Computed values

Formula & Symmetry & System & Method & Result \\
\hline
Cu & Fm-3m & under a constant hydrostatic tension of 2 GPa, in shear on (111) along [11-2], other stresses relaxed, stress and strain counted from the hydrostatic state & r2SCAN & strain along the plane normal under 1.4% shear 0.0 %; strain along the plane normal under 3.5% shear 0.1 %; strain along the plane normal under 7% shear 0.1 %; strain along the plane normal under 10.5% shear 0.2 %; strain along the plane normal under 11.4% shear 0.3 %; strain along the plane normal under 12.2% shear 0.3 % \\
aluminum nitride & P6_3mc, #186 & ordered alloy with Cd substituting for 1 of 8 Al atoms, wurtzite, charge-neutral Al7CdN8 supercell, space group P3m1, (10-10)[-12-10] shear, other stress components relaxed & r2SCAN & strain along the plane normal under 21% shear 2.7 %; strain along the plane normal under 24.5% shear 3.2 %; strain along the plane normal under 26.2% shear 3.4 %; strain along the plane normal under 28% shear 3.5 % \\
CeO2 & Fm-3m & fluorite-type structure, in shear on (001) along [110], other stresses relaxed & r2SCAN & strain along the plane normal under 1.4% shear 0.0 %; strain along the plane normal under 3.5% shear 0.0 %; strain along the plane normal under 7% shear 0.2 %; strain along the plane normal under 10.5% shear 0.4 %; strain along the plane normal under 14% shear 0.7 %; strain along the plane normal under 17.5% shear 1.1 % \\
germanium & Fd-3m, #227 & ordered alloy with Mg substituting for 1 of 16 Ge atoms, charge-neutral Ge15Mg cell with F-43m symmetry, sheared on the (111) plane in the [11-2] direction, remaining stresses relaxed to zero & r2SCAN & strain along the plane normal under 1.4% shear 0.0 %; strain along the plane normal under 3.5% shear 0.0 %; strain along the plane normal under 7% shear 0.0 %; strain along the plane normal under 10.5% shear 0.0 %; strain along the plane normal under 14% shear 0.0 %; strain along the plane normal under 17.5% shear 0.0 % \\